Relaxed structures from a DFT study of an N vacancy near the interface of Si2N2O on Si(001)

They can include metastable forms and reference structures, such as a clean host or a free molecule. Learned potentials proposed many of the starting structures, and made any amorphous part.

A periodic cell (H8N49O25Si161, charge -1), relaxed in HSE06:
243
Lattice="11.5491 0 0 0 11.5491 0 -0.0578 0.2343 28.0609" pbc="T T T"
O 7.338 7.534 0.072
N 11.344 0.221 0.165
N 3.528 3.326 0.366
Si 9.544 3.93 0.737
Si 6.569 11.537 0.726
Si 5.864 7.695 0.803
Si 1.396 7.801 0.846
Si 1.39 0.345 0.891
Si 9.722 0.111 0.978
Si 5.111 3.709 0.952
Si 10.501 7.827 0.987
Si 2.105 4.029 1.132
Si 1.905 9.818 2.035
Si 9.643 5.894 2.084
Si 5.967 9.669 2.103
Si 5.842 1.843 2.163
Si 5.572 5.762 2.155
Si 9.551 2.073 2.257
Si 1.936 6.009 2.327
Si 9.772 9.688 2.252
Si 1.688 2.099 2.41
Si 7.64 5.842 3.425
Si 3.901 9.771 3.38
Si 3.814 1.928 3.5
Si 7.658 2.014 3.619
Si 11.495 5.797 3.586
Si 7.795 9.625 3.568
Si 0.104 9.754 3.616
Si 11.379 2.053 3.749
Si 3.825 5.953 3.677
Si 3.824 0.052 4.892
Si 3.832 3.903 4.864
Si 7.676 3.972 4.898
Si 7.684 7.713 4.912
Si -0.01 7.774 4.918
Si 3.862 7.91 4.917
Si 7.704 11.587 4.913
Si 11.518 0.081 5.014
Si 11.484 3.967 5.043
Si 5.741 3.949 6.246
Si 1.923 0.073 6.304
Si 5.756 0.062 6.254
Si 1.928 3.908 6.274
Si 9.546 3.957 6.336
Si 1.922 7.792 6.279
Si 5.765 7.806 6.298
Si 9.604 7.752 6.298
Si 9.581 11.596 6.335
Si 5.75 2.013 7.6
Si 1.929 5.834 7.623
Si 5.726 5.848 7.642
Si 1.913 2.003 7.651
Si 9.573 2.002 7.656
Si 9.58 5.85 7.702
Si 1.889 9.7 7.665
Si 5.753 9.725 7.665
Si 9.57 9.676 7.687
Si 3.837 2.02 8.99
Si 7.644 2 9.003
Si 11.516 2 8.994
Si -0.001 5.802 8.998
Si 3.812 5.818 9.022
Si 7.636 5.834 9.037
Si 3.819 9.712 9.025
Si 11.517 9.686 9.029
Si 7.647 9.715 9.055
Si -0.017 7.722 10.341
Si 3.806 7.753 10.343
Si 3.819 0.124 10.367
Si 7.639 0.113 10.403
Si 11.512 0.091 10.365
Si 3.801 3.896 10.417
Si 7.64 3.887 10.405
Si 11.523 3.891 10.404
Si 7.622 7.765 10.373
Si 1.893 0.153 11.725
Si 5.695 7.725 11.725
Si 9.587 7.724 11.658
Si 1.897 7.751 11.709
Si 9.589 11.642 11.726
Si 5.707 0.119 11.775
Si 1.876 3.879 11.815
Si 5.716 3.863 11.79
Si 9.58 3.869 11.76
Si 1.879 9.736 12.968
Si 5.652 9.678 13.008
Si 9.591 9.657 12.97
Si 1.9 5.849 13.114
Si 5.725 5.797 13.108
Si 9.531 5.831 13.052
Si 9.621 1.958 13.182
Si 1.864 1.978 13.267
Si 5.693 1.993 13.261
Si 7.623 9.552 14.226
Si -0.027 9.818 14.298
Si 11.453 5.937 14.364
Si 3.73 9.694 14.377
Si 7.701 1.924 14.541
Si 3.835 5.763 14.5
Si 7.639 5.763 14.478
Si 3.762 1.949 14.716
Si 11.481 2.006 14.689
Si 11.467 7.94 15.615
Si 7.587 11.363 15.638
Si 7.548 7.747 15.733
Si 3.745 7.759 15.705
Si 11.51 4.144 15.841
Si 7.778 3.875 15.917
Si 3.73 11.43 15.973
Si 11.413 11.483 15.976
Si 3.779 3.96 16.076
Si 9.517 8.206 16.888
Si 1.787 7.77 17.006
Si 5.774 10.686 16.964
Si 5.604 8.169 17.069
Si 5.853 3.622 17.248
Si 9.325 11.116 17.169
Si 9.704 4.415 17.318
Si 1.765 4.538 17.319
Si 1.766 11.044 17.357
N 1.819 9.325 17.852
O 9.215 0.971 18.041
N 1.647 6.209 17.963
N 9.102 9.579 18.028
N 6.028 2.166 18.296
H 10.011 3.338 18.278
O 1.475 3.354 18.436
O 5.321 7.242 18.425
Si 9.781 6.593 18.458
N 6.286 4.664 18.615
N 1.778 0.459 18.836
Si 5.999 0.477 18.829
N 8.29 7.165 19.119
Si 5.471 5.942 19.411
Si 8.773 1.43 19.518
Si 1.754 2.105 19.459
Si 6.597 3.244 19.528
Si 8.343 8.861 19.481
Si 1.139 6.519 19.624
N 11.07 7.092 19.568
Si 1.902 9.418 19.596
N 4.769 11.094 19.712
N 7.394 0.488 19.93
N 3.382 1.976 19.925
H 7.904 6.677 19.919
N 8.203 3.004 19.978
N 4.072 5.112 19.956
O 6.867 9.383 19.979
Si 3.113 11.555 20.014
O 0.328 9.655 20.099
N 2.224 7.792 20.232
O 10.062 1.155 20.462
Si 4.06 3.357 20.611
Si 10.961 8.445 20.663
N 1.318 5.293 20.757
O 6.261 6.426 20.808
Si 5.545 9.97 20.805
N 0.787 2.478 20.942
O 5.668 3.133 20.863
N 9.344 8.886 20.888
Si 2.982 5.471 21.212
N 4.763 8.553 21.455
Si 7.434 0.339 21.642
Si 10.828 2.054 21.579
Si 8.414 3.253 21.687
Si 3.084 8.115 21.729
O 10.023 3.479 21.786
Si 1.329 3.892 21.768
N 3.042 3.873 21.854
H 7.68 4.429 22.133
Si 5.939 7.412 22.087
O -0.014 8.071 22.133
N 5.986 11.106 22.074
Si 2.574 11.014 22.216
Si 8.74 9.298 22.434
N 8.672 10.982 22.357
N 8.014 1.771 22.514
N 3.071 6.581 22.499
N 7.243 8.42 22.688
N 2.497 9.348 22.727
O 1.14 11.542 22.74
N 10.744 1.414 23.207
H 5.994 2.516 23.231
Si 5.198 0.243 23.404
Si 9.139 0.722 23.403
N 5.173 1.962 23.414
N 0.815 4.285 23.436
O 3.63 11.491 23.358
N 5.411 6.371 23.455
H 6.9 8.718 23.601
Si 11.129 8.042 23.688
Si 0.819 1.105 23.861
O 7.965 6.033 23.884
N 9.799 9.147 23.865
N 2.199 2.15 23.954
Si 3.799 5.964 23.961
N 10.527 6.498 23.976
Si 3.877 2.577 24.289
N 3.529 4.303 24.416
Si 11.337 5.112 24.442
Si 2.199 9.38 24.427
Si 1.917 3.698 24.646
Si 6.541 5.975 24.62
N 0.965 8.163 24.705
Si 9.218 5.927 24.854
H 1.642 10.625 24.852
N 8.59 11.586 24.919
N 5.659 11.336 24.982
N 9.905 4.352 25.052
Si 9.267 10.043 25.244
O 6.568 4.504 25.291
H 5.274 10.451 25.29
O 0.578 0.725 25.429
N 3.256 6.763 25.406
O 3.485 9.298 25.514
O 6.451 7.158 25.745
Si 1.559 7.002 25.821
N 0.696 5.563 25.886
N 4.139 2.062 25.965
Si 5.471 1.019 26.137
O 8.148 9.185 26.068
N 6.91 1.99 26.187
N 1.666 3.269 26.324
O 8.904 6.666 26.268
O 10.46 10.48 26.273
Si 8.287 0.985 26.378
N 9.821 1.744 26.364
Si 11.003 0.474 26.531
Si 9.8 3.436 26.477
Si 3.57 8.025 26.541
Si 6.923 3.649 26.639
Si 7.716 7.728 26.583
Si 2.957 2.442 27.135
Si 0.833 4.442 27.248
N 2.01 7.775 27.316
N 8.418 3.904 27.4
O 5.422 0.23 27.571
O 5.835 4.23 27.639
H 10.008 8.197 27.647
N 10.835 3.991 27.72
O 4.716 8.158 27.653
O 2.401 1.034 27.788
N 8.155 0.295 28.021

A periodic cell (H8N49O25Si161, charge -1), relaxed in HSE06:
243
Lattice="11.5491 0 0 0 11.5491 0 -0.0578 0.2343 28.0609" pbc="T T T"
O 7.332 7.508 0.064
N 11.363 0.213 0.168
N 3.547 3.306 0.375
Si 9.558 3.921 0.747
Si 6.599 11.533 0.732
Si 5.868 7.675 0.814
Si 1.411 0.329 0.892
Si 1.365 7.771 0.892
Si 9.737 0.104 0.969
Si 5.126 3.692 0.968
Si 10.481 7.813 1.011
Si 2.119 4.008 1.132
Si 1.906 9.803 2.042
Si 9.64 5.878 2.102
Si 5.976 9.66 2.1
Si 5.86 1.831 2.178
Si 5.575 5.748 2.168
Si 9.558 2.062 2.258
Si 1.929 5.979 2.347
Si 9.769 9.689 2.256
Si 1.699 2.083 2.412
Si 7.638 5.833 3.437
Si 3.904 9.763 3.379
Si 3.822 1.92 3.503
Si 7.671 2.011 3.63
Si 11.489 5.783 3.603
Si 7.795 9.625 3.573
Si 0.102 9.749 3.62
Si 11.385 2.043 3.747
Si 3.824 5.945 3.685
Si 3.821 0.045 4.892
Si 3.83 3.896 4.868
Si 7.675 3.967 4.909
Si 7.682 7.712 4.915
Si 11.535 7.77 4.922
Si 3.858 7.906 4.918
Si 7.702 11.585 4.92
Si 11.514 0.076 5.016
Si 11.479 3.953 5.051
Si 5.736 3.948 6.25
Si 1.919 0.074 6.304
Si 5.75 0.064 6.254
Si 1.925 3.906 6.275
Si 9.543 3.954 6.343
Si 1.917 7.794 6.281
Si 5.76 7.808 6.298
Si 9.6 7.753 6.3
Si 9.578 11.596 6.34
Si 5.739 2.014 7.601
Si 1.92 5.835 7.62
Si 5.716 5.85 7.639
Si 1.904 2.005 7.652
Si 9.564 2.003 7.662
Si 9.574 5.851 7.7
Si 1.879 9.704 7.666
Si 5.742 9.729 7.661
Si 9.562 9.678 7.69
Si 3.826 2.028 8.991
Si 7.631 2.005 9.002
Si 11.508 2.008 8.995
Si -0.01 5.81 8.995
Si 3.802 5.824 9.019
Si 7.628 5.839 9.029
Si 3.81 9.721 9.022
Si 7.633 9.724 9.049
Si 11.508 9.695 9.031
Si 11.519 7.73 10.338
Si 3.791 7.762 10.335
Si 3.805 0.133 10.364
Si 7.623 0.121 10.4
Si 11.498 0.103 10.367
Si 3.786 3.906 10.415
Si 7.622 3.896 10.399
Si 11.509 3.902 10.402
Si 7.605 7.773 10.357
Si 9.565 7.746 11.642
Si 9.571 0.114 11.722
Si 1.88 0.168 11.723
Si 5.681 7.728 11.711
Si 1.884 7.762 11.703
Si 5.692 0.134 11.77
Si 1.861 3.897 11.814
Si 5.701 3.876 11.788
Si 9.561 3.886 11.751
Si 9.493 5.856 13.029
Si 1.861 9.748 12.958
Si 5.645 9.683 12.982
Si 9.574 9.677 12.96
Si 5.696 5.81 13.108
Si 1.886 5.867 13.115
Si 9.594 1.981 13.178
Si 1.847 1.996 13.263
Si 5.675 2.009 13.259
Si 7.606 9.581 14.212
Si 11.414 5.971 14.324
Si 3.727 9.687 14.341
Si 11.503 9.838 14.289
Si 7.676 1.959 14.548
Si 3.816 5.762 14.518
Si 7.612 5.792 14.472
Si 3.744 1.976 14.713
Si 11.456 2.031 14.674
Si 11.434 7.956 15.601
Si 7.567 11.39 15.626
Si 3.734 7.775 15.702
Si 7.529 7.784 15.719
Si 11.464 4.185 15.789
Si 7.729 3.918 15.924
Si 3.728 11.431 15.91
Si 11.378 11.506 15.963
Si 3.751 3.964 16.116
Si 9.49 8.235 16.89
Si 1.758 7.766 16.981
Si 5.756 10.751 16.967
Si 5.596 8.242 17.054
Si 9.29 11.13 17.173
Si 5.83 3.672 17.303
Si 9.673 4.437 17.286
Si 1.694 4.549 17.283
Si 1.773 11.061 17.267
N 1.769 9.332 17.828
O 9.161 0.995 18.019
N 1.624 6.223 17.964
N 9.063 9.596 18.048
H 9.972 3.354 18.238
N 6.12 2.226 18.326
O 1.246 3.344 18.316
Si 9.754 6.601 18.435
O 5.346 7.353 18.434
N 1.919 0.515 18.709
N 6.253 4.733 18.665
Si 5.979 0.546 18.847
N 8.262 7.164 19.107
Si 1.881 2.2 19.328
Si 5.495 6.076 19.444
Si 8.765 1.452 19.512
N 3.496 2.44 19.514
Si 8.296 8.857 19.496
Si 6.633 3.32 19.575
Si 1.117 6.511 19.628
N 11.043 7.077 19.561
Si 1.775 9.37 19.556
N 4.735 11.11 19.712
Si 3.026 11.277 19.833
N 7.38 0.517 19.95
H 7.931 6.682 19.936
N 8.239 3.033 20.022
N 4.079 5.356 20.034
O 6.83 9.399 20.019
O 0.239 9.653 20.102
N 2.163 7.836 20.279
O 10.102 1.138 20.384
Si 4.08 3.596 20.502
Si 10.907 8.404 20.676
N 1.316 5.309 20.775
O 6.29 6.561 20.838
Si 5.515 10.016 20.844
N 0.9 2.453 20.871
O 5.673 3.28 20.896
N 9.288 8.811 20.914
O 2.642 0.255 21.312
Si 2.957 5.572 21.282
Si 10.956 1.964 21.496
N 4.679 8.636 21.542
Si 7.46 0.341 21.657
Si 8.533 3.226 21.726
Si 1.384 3.864 21.741
O 10.153 3.373 21.813
Si 2.987 8.204 21.813
N 3.097 3.944 21.852
Si 5.883 7.476 22.136
O -0.042 8.036 22.135
N 5.983 11.155 22.089
H 7.854 4.417 22.214
N 8.682 10.936 22.334
N 8.13 1.735 22.515
Si 8.708 9.261 22.458
N 2.986 6.668 22.586
H 5.612 2.474 22.674
N 7.181 8.47 22.75
Si 2.369 11.134 22.736
N 2.291 9.405 22.828
N 10.932 1.162 23.061
Si 9.243 0.645 23.357
N 5.2 1.953 23.435
N 0.83 4.235 23.422
Si 5.231 0.237 23.467
N 5.37 6.394 23.47
H 6.83 8.833 23.635
O 3.712 11.308 23.614
Si 11.098 7.977 23.692
Si 0.978 0.984 23.866
O 7.943 6.037 23.868
N 10.508 6.428 23.94
N 9.791 9.101 23.875
N 2.264 2.151 23.957
Si 3.769 5.987 23.997
Si 3.923 2.61 24.299
N 3.536 4.323 24.438
Si 11.324 5.046 24.413
Si 2.091 9.306 24.548
Si 6.525 5.999 24.619
Si 1.93 3.683 24.652
Si 9.198 5.884 24.834
N 0.892 8.08 24.768
H 1.474 10.543 24.947
N 8.671 11.57 24.896
N 9.884 4.306 25.039
N 5.79 11.352 25.029
O 6.57 4.545 25.322
Si 9.309 10.021 25.258
H 5.347 10.494 25.34
O 0.614 0.756 25.449
N 3.231 6.752 25.455
O 3.387 9.288 25.605
O 6.454 7.202 25.725
N 0.69 5.483 25.866
Si 1.529 6.932 25.867
N 4.185 2.066 25.965
O 8.192 9.187 26.106
Si 5.528 1.045 26.159
N 6.959 2.01 26.189
O 8.901 6.647 26.243
N 1.695 3.229 26.331
O 10.52 10.463 26.265
Si 8.316 0.974 26.351
N 9.846 1.733 26.366
Si 11.034 0.47 26.531
Si 9.806 3.42 26.487
Si 6.945 3.665 26.647
Si 7.729 7.724 26.578
Si 3.521 7.996 26.605
Si 2.992 2.417 27.138
Si 0.847 4.388 27.249
N 8.436 3.913 27.412
N 1.965 7.707 27.364
O 5.436 0.265 27.593
N 10.846 3.966 27.728
O 5.855 4.217 27.66
O 4.689 8.133 27.689
H 10.006 8.162 27.663
O 2.438 1.009 27.796
N 8.176 0.281 28.003

A periodic cell (H16N99O50Si322, charge +1), relaxed in HSE06:
487
Lattice="11.5491 11.5491 0 -11.5491 11.5491 0 -0.0578 0.2343 28.0609" pbc="T T T"
O -4.215 7.488 0.092
O 7.336 7.483 0.102
N -0.208 11.779 0.155
N 11.315 11.772 0.16
N -8.049 14.872 0.367
N 3.508 14.873 0.373
Si -2.063 3.897 0.717
Si -4.999 11.498 0.677
Si 6.526 11.487 0.652
Si -2.045 15.46 0.729
Si -5.673 7.636 0.861
Si 5.88 7.626 0.876
Si 1.351 7.752 0.92
Si -10.179 11.873 0.889
Si 1.394 11.873 0.887
Si -6.453 15.237 0.939
Si 5.106 15.24 0.938
Si 1.352 19.299 0.907
Si -1.082 7.799 1.015
Si -1.834 11.65 0.976
Si 9.692 11.647 0.978
Si -1.082 19.35 1.013
Si 2.074 4.01 1.144
Si 2.084 15.563 1.151
Si -9.659 9.798 2.034
Si 1.893 9.799 2.042
Si -1.934 5.856 2.089
Si 5.954 9.649 2.093
Si -5.588 9.65 2.096
Si 5.809 13.348 2.112
Si -5.732 13.356 2.124
Si -1.93 17.413 2.099
Si 5.583 5.704 2.199
Si 5.584 17.262 2.188
Si -2.025 2.055 2.253
Si -1.79 9.68 2.256
Si -2.011 13.607 2.252
Si -1.798 21.227 2.256
Si 1.669 2.074 2.413
Si 1.916 5.968 2.373
Si 1.676 13.624 2.412
Si 1.918 17.525 2.372
Si -7.654 9.759 3.374
Si 3.895 9.757 3.379
Si -3.91 5.812 3.452
Si -7.745 13.46 3.489
Si 3.807 13.461 3.488
Si -3.91 17.359 3.458
Si -0.081 5.768 3.603
Si -3.764 9.62 3.569
Si 7.778 9.62 3.568
Si 0.092 9.746 3.62
Si -3.915 13.54 3.595
Si 7.622 13.533 3.592
Si -0.076 17.321 3.606
Si 0.089 21.295 3.616
Si -0.191 2.039 3.744
Si 3.822 5.926 3.697
Si -0.183 13.588 3.746
Si 3.826 17.478 3.692
Si -3.881 3.934 4.898
Si -3.866 7.706 4.913
Si -0.018 7.761 4.917
Si -7.684 7.899 4.914
Si 3.864 7.897 4.917
Si -7.723 11.59 4.888
Si -3.849 11.582 4.912
Si 3.828 11.591 4.889
Si 7.697 11.579 4.913
Si -7.717 15.426 4.871
Si 3.834 15.428 4.868
Si -3.875 15.485 4.906
Si -3.87 19.256 4.914
Si -0.018 19.314 4.918
Si -0.037 0.073 5.013
Si -0.035 11.623 5.016
Si -0.074 3.942 5.054
Si -0.069 15.492 5.054
Si -2.009 3.935 6.338
Si 1.928 3.893 6.273
Si -1.946 7.75 6.298
Si -5.781 7.805 6.298
Si 1.922 7.785 6.272
Si 5.766 7.803 6.302
Si -9.625 11.62 6.297
Si -5.791 11.611 6.256
Si -1.969 11.596 6.336
Si 1.926 11.62 6.299
Si 5.757 11.611 6.258
Si 9.579 11.595 6.335
Si 1.932 15.443 6.272
Si -5.806 15.484 6.252
Si -2.004 15.485 6.342
Si 5.743 15.486 6.251
Si -1.947 19.301 6.297
Si 1.923 19.336 6.271
Si 1.939 5.827 7.612
Si 5.736 5.842 7.638
Si -5.787 13.558 7.612
Si 5.763 13.56 7.612
Si 1.94 17.377 7.611
Si 5.737 17.393 7.637
Si -1.962 5.841 7.69
Si -9.65 9.699 7.657
Si -5.785 9.725 7.665
Si -1.971 9.676 7.686
Si 1.899 9.698 7.657
Si 5.763 9.725 7.666
Si 9.577 9.677 7.686
Si -9.626 13.546 7.654
Si -1.966 13.544 7.669
Si 1.925 13.546 7.654
Si 9.582 13.544 7.668
Si -1.962 17.393 7.691
Si -0.018 2.003 8.997
Si -3.897 5.837 9.029
Si 0.011 5.802 8.982
Si 3.823 5.82 9.014
Si -7.719 9.719 9.019
Si -0.018 9.692 9.021
Si 3.83 9.718 9.02
Si -7.701 13.575 8.995
Si -3.89 13.556 9.016
Si -0.016 13.551 8.997
Si 3.85 13.575 8.995
Si 7.66 13.558 9.017
Si -3.899 17.386 9.029
Si 0.012 17.352 8.981
Si 3.824 17.371 9.013
Si -0.019 21.242 9.02
Si -3.889 9.723 9.055
Si 7.659 9.723 9.056
Si 0.008 7.724 10.323
Si 3.827 7.758 10.332
Si 0.008 19.274 10.32
Si 3.828 19.308 10.331
Si -0.015 0.097 10.364
Si -0.003 3.902 10.399
Si -3.899 7.768 10.362
Si 7.646 7.768 10.362
Si -0.014 11.645 10.363
Si -7.71 11.678 10.366
Si -3.886 11.669 10.41
Si 3.841 11.679 10.366
Si 7.664 11.671 10.41
Si -7.731 15.457 10.417
Si -3.885 15.454 10.414
Si -0.003 15.451 10.397
Si 3.821 15.458 10.416
Si 7.667 15.456 10.416
Si -1.928 7.732 11.64
Si -1.931 19.279 11.635
Si -5.826 7.732 11.705
Si 5.72 7.733 11.71
Si 1.921 7.763 11.695
Si -9.634 11.718 11.722
Si -1.93 11.657 11.728
Si 1.917 11.718 11.72
Si 9.618 11.66 11.728
Si 1.92 19.314 11.692
Si -1.931 3.901 11.767
Si 1.896 3.903 11.817
Si -5.819 11.682 11.772
Si 5.731 11.683 11.774
Si -5.815 15.436 11.791
Si -1.933 15.444 11.762
Si 5.737 15.437 11.791
Si 1.898 15.453 11.812
Si -1.917 21.207 12.945
Si -9.641 9.748 12.953
Si -5.852 9.682 12.986
Si -1.914 9.66 12.952
Si 1.911 9.749 12.953
Si 5.697 9.684 12.991
Si -1.963 5.867 13.068
Si 1.925 5.877 13.117
Si -5.801 17.372 13.113
Si -1.969 17.41 13.058
Si 1.925 17.426 13.111
Si 5.753 17.373 13.112
Si -1.885 1.989 13.18
Si -1.889 13.532 13.178
Si -9.657 13.55 13.263
Si 1.893 13.549 13.258
Si -5.827 13.565 13.253
Si 5.727 13.566 13.255
Si -3.877 9.548 14.198
Si 7.673 9.546 14.199
Si -7.774 9.703 14.337
Si 3.772 9.707 14.345
Si 0.012 9.836 14.286
Si 0.004 21.384 14.28
Si -0.044 6.005 14.403
Si -0.05 17.544 14.387
Si -3.868 5.785 14.468
Si 3.854 5.807 14.51
Si -3.814 13.494 14.523
Si 7.74 13.499 14.526
Si -3.87 17.328 14.462
Si 3.856 17.361 14.501
Si -0.027 2.05 14.696
Si -7.756 13.537 14.706
Si 3.793 13.543 14.703
Si -0.025 13.596 14.689
Si -3.888 11.371 15.586
Si 7.671 11.372 15.583
Si -3.942 7.761 15.727
Si 3.787 7.813 15.723
Si -0.005 8.017 15.684
Si -3.939 19.301 15.723
Si 3.781 19.36 15.718
Si -0.012 19.552 15.661
Si 0.006 15.743 15.849
Si -3.724 3.902 15.906
Si 0.014 4.202 15.863
Si -7.749 11.444 15.91
Si 3.804 11.453 15.918
Si -3.732 15.443 15.898
Si -0.105 23.052 15.946
Si -0.104 11.505 15.951
Si 3.817 4.006 16.084
Si 3.813 15.562 16.073
Si -1.989 8.244 16.904
Si -5.699 10.693 16.893
Si 5.859 10.682 16.879
Si -1.985 19.774 16.898
Si 1.877 7.869 17.1
Si -5.889 8.181 17.053
Si 5.667 8.168 17.055
Si 1.858 19.417 17.08
Si -2.184 11.134 17.16
Si 9.369 11.121 17.164
Si -5.647 15.216 17.232
Si 5.895 15.219 17.221
Si -1.805 4.442 17.326
Si 1.82 4.647 17.337
Si -9.715 11.107 17.262
Si 1.836 11.109 17.276
Si -1.816 15.977 17.309
Si 1.808 16.187 17.319
N 1.719 6.316 18.047
N 1.94 9.466 18.031
N 9.109 9.59 18.039
O 9.253 12.534 18.031
O -2.276 12.567 17.997
N 1.69 17.847 18.024
N 1.909 20.996 17.981
N -2.43 9.608 18.052
H -1.499 3.373 18.297
N -5.46 13.745 18.27
N 6.065 13.738 18.263
H -1.494 14.912 18.281
O -6.212 7.258 18.415
O 5.33 7.259 18.425
O 1.514 3.509 18.499
Si -1.756 6.62 18.462
O 1.527 15.012 18.466
Si -1.772 18.137 18.451
N -9.607 12.209 18.613
N -5.243 16.236 18.63
N 6.306 16.232 18.624
Si -5.389 12.047 18.726
Si 6.157 12.038 18.707
N 1.922 12.153 18.697
N -3.261 7.176 19.104
N -3.277 18.708 19.086
Si 1.731 2.206 19.428
Si 5.505 5.973 19.423
Si 1.726 13.757 19.45
Si 5.509 17.526 19.415
Si -3.229 8.872 19.477
Si 8.321 8.851 19.461
Si -2.704 13.012 19.483
Si 8.823 12.984 19.513
Si -4.907 14.81 19.515
Si 6.639 14.804 19.502
N -0.481 7.141 19.617
N -6.684 11.214 19.603
N 4.837 11.165 19.567
N -0.525 18.601 19.633
Si 1.135 6.584 19.685
Si 1.685 9.467 19.716
Si -8.227 11.89 19.716
Si 3.366 11.937 19.667
Si 1.116 18.109 19.671
Si 1.666 21.003 19.684
H -3.622 6.693 19.92
O -4.713 9.398 19.941
O 6.829 9.385 19.906
N -4.052 12.035 19.88
N 7.446 12.033 19.903
H -3.631 18.229 19.906
N 4.111 5.14 20.013
N -8.18 13.596 19.984
N 3.384 13.603 19.987
N -3.303 14.568 19.977
N 8.234 14.551 19.971
N 4.113 16.686 19.996
O 0.092 21.204 20.039
O 0.164 9.756 20.145
N 2.113 19.455 20.333
N 2.139 7.954 20.373
O -1.417 12.714 20.421
O 10.096 12.696 20.467
N -9.012 10.62 20.612
Si -0.666 8.456 20.736
Si 5.532 9.974 20.72
O 2.62 10.666 20.685
Si -7.434 14.962 20.67
Si 4.128 14.989 20.673
Si -0.697 19.951 20.716
N 1.336 5.342 20.79
O -5.277 6.476 20.819
Si -6.026 10.02 20.75
O 5.713 14.675 20.849
N 1.337 16.861 20.768
O -5.271 18.017 20.828
N 0.783 2.502 20.929
N -2.285 8.83 20.933
N 0.813 14.042 20.934
O -5.842 14.674 20.851
N -2.313 20.361 20.933
Si 2.991 17.036 21.231
Si 2.996 5.472 21.252
N -6.813 8.598 21.431
N 4.732 8.573 21.413
Si -0.721 2.056 21.596
Si -4.055 11.888 21.595
Si 7.407 11.899 21.622
Si -0.694 13.589 21.578
Si -3.102 14.802 21.691
Si 8.409 14.807 21.687
O -1.53 3.476 21.799
Si 1.322 3.909 21.784
Si 3.1 8.119 21.841
O -1.488 15.01 21.803
Si 1.336 15.459 21.787
Si 3.082 19.691 21.798
N 3.039 3.88 21.873
N 3.051 15.441 21.871
N -5.523 11.143 21.993
N 5.918 11.132 21.967
H -3.868 4.443 22.114
Si 5.913 7.431 22.106
Si -5.636 7.452 22.096
H -3.829 15.979 22.144
O -0.008 8.19 22.198
O -0.038 19.717 22.183
Si -9.13 10.777 22.286
N -2.843 10.973 22.34
Si 2.757 10.889 22.435
N 8.623 10.98 22.351
N 3.053 6.579 22.533
Si -2.858 9.294 22.477
Si 8.671 9.298 22.47
N -3.49 13.31 22.494
N 7.98 13.325 22.504
N 3.065 18.14 22.503
N -4.364 8.462 22.731
N 7.153 8.481 22.725
O -7.939 11.715 22.748
O -10.476 11.442 22.823
O 1.356 11.564 22.783
N -8.971 9.253 22.986
N 2.67 9.294 23.002
H 5.859 13.883 23.115
N -0.828 1.397 23.21
Si 4.865 11.756 23.152
Si -6.417 11.872 23.231
N -0.751 12.882 23.169
N 4.941 13.476 23.251
N 0.791 4.261 23.432
Si -2.399 12.245 23.405
Si 9.093 12.263 23.409
N -6.394 13.583 23.389
H -5.52 14.086 23.436
N 0.791 15.806 23.421
N -6.163 6.396 23.458
N 5.377 6.382 23.469
H -4.725 8.768 23.633
H 6.753 8.854 23.586
Si -0.467 19.62 23.742
Si -0.457 8.067 23.75
Si 0.794 1.084 23.886
O -3.607 6.046 23.87
N -1.808 9.133 23.91
Si 0.849 12.658 23.881
O -3.612 17.613 23.872
N -1.824 20.686 23.895
Si 3.773 5.963 24.006
N -1.028 6.499 23.955
N -9.371 13.679 23.959
N 2.184 13.724 23.983
Si 3.779 17.546 23.98
N -1.035 18.049 23.96
Si -7.696 14.144 24.306
Si 3.833 14.183 24.303
N 3.482 4.309 24.441
Si -0.244 5.096 24.425
N 3.487 15.895 24.441
Si -0.253 16.64 24.401
Si -5.028 5.97 24.615
Si -5.028 17.524 24.625
Si 2.169 20.897 24.642
Si 1.874 3.683 24.675
Si 2.189 9.342 24.653
Si 1.87 15.297 24.713
Si -2.352 5.935 24.836
N 0.889 8.2 24.829
N 5.216 11.338 24.775
N -6.132 11.358 24.825
Si -2.356 17.487 24.839
N 0.861 19.746 24.841
H -9.831 10.677 24.923
H 1.766 10.688 24.914
N -3.011 11.572 24.907
N 8.488 11.559 24.907
N -1.682 4.351 25.021
N -1.685 15.902 25.021
H -6.334 10.418 25.134
H 5.046 10.408 25.136
O 6.527 16.027 25.24
Si -2.337 10.037 25.282
Si 9.194 10.036 25.271
O -4.998 16.034 25.255
N 3.207 6.789 25.414
O 0.568 12.231 25.42
O -10.995 12.261 25.446
N 3.211 18.369 25.387
O -5.117 7.127 25.762
O 6.424 7.128 25.773
O -8.14 9.321 25.759
O 3.418 9.295 25.774
N 0.747 17.01 25.808
N 0.681 5.511 25.863
Si 1.51 6.968 25.875
Si 1.517 18.514 25.852
Si 5.391 12.516 26.03
N -7.43 13.62 25.97
N 4.134 13.655 25.958
O -3.461 9.187 26.101
O 8.084 9.18 26.105
Si -6.127 12.531 26.073
N -4.679 13.508 26.139
N 6.845 13.488 26.101
O -2.649 6.678 26.249
N 1.629 3.233 26.34
O -1.13 10.487 26.281
N -1.741 13.292 26.314
N 9.781 13.279 26.307
O -2.656 18.221 26.255
O -1.147 22.041 26.265
Si -1.797 3.422 26.444
Si -3.282 12.537 26.371
Si 8.242 12.526 26.366
N 1.637 14.762 26.359
Si -0.563 12.023 26.531
Si 10.964 12.023 26.537
Si -1.785 14.985 26.453
Si -3.857 7.709 26.602
Si -4.668 15.169 26.614
Si 6.862 15.153 26.59
Si -3.861 19.255 26.61
Si 3.53 7.934 26.674
Si 3.527 19.508 26.654
Si -8.613 13.976 27.151
Si 2.954 13.978 27.157
Si 0.79 4.405 27.261
Si 0.81 15.952 27.266
N -3.19 3.854 27.36
N 1.967 7.65 27.398
O 5.459 11.644 27.413
N -3.172 15.421 27.378
N 1.967 19.188 27.384
O -6.092 11.676 27.466
O -5.758 15.762 27.605
O 5.788 15.753 27.595
N -0.773 3.977 27.691
O -6.859 8.027 27.735
H -1.541 8.169 27.663
N -0.76 15.559 27.69
H -1.546 19.715 27.662
O 4.693 8.007 27.751
O 2.433 12.549 27.793
O -9.154 12.559 27.792
N -3.398 11.848 28.003
N 8.13 11.846 28.001
